We ran r²SCAN on Au2RhSn (space group P4/mmm) and found that its formation energy is -0.09 eV per atom.

When barium palladium phosphide (BaPd3P2) (space group C2/m) is calculated with r²SCANh, the formation energy is -0.82 eV per atom.

When eulytite (bismuth orthosilicate) is calculated with r²SCAN+rVV10, the formation energy is -2.23 eV per atom.

When ScP3O9 (scandium metaphosphate) (space group Cc) is calculated with r²SCAN+rVV10, the formation energy is -2.71 eV per atom.

When MnSn intermetallic (space group P4/nmm) is calculated with r²SCAN, the formation energy is 0.10 eV per atom.

When titanium vanadium nitride (TiV2N) (space group P4/nmm) is calculated with r²SCAN, the formation energy is -1.01 eV per atom.

When strontium yttrium scandium telluride (SrYScTe4) (space group P2/m) is calculated with r²SCAN+rVV10, the formation energy is -1.67 eV per atom.

When ScTeS (space group Cmcm) is calculated with r²SCAN+rVV10, the formation energy is -1.54 eV per atom.

We ran r²SCAN on Ni6SiB (space group P4/mmm) and found that its formation energy is -0.15 eV per atom.

When Li2Ni3Zn4 intermetallic (space group P-3m1) is calculated with GGA-PBEsol, the formation energy is -0.21 eV per atom.

When CoGa2O4 (cobalt gallate) (space group P4122) is calculated with r²SCAN+U, the formation energy is -1.94 eV per atom.

We ran r²SCAN on chalcopyrite BeSnAs2 (space group I-42d) and found that its formation energy is -0.25 eV per atom.